Calculated properties

formula & symmetry & functional & result \\
\hline
CuRu2Hf3 & P4/mmm & GGA-PBEsol & lowest optical phonon at the zone centre (negative if imaginary) 69.06 cm⁻¹; resistivity from phonons at 300 K (along c) 33.18 μΩ cm; electrons' mean free path at 300 K 9.395 nm \\
Al4Ga3Ca & P4/mmm & HSE12 & lowest optical phonon at the zone centre (negative if imaginary) 37.03 cm⁻¹ \\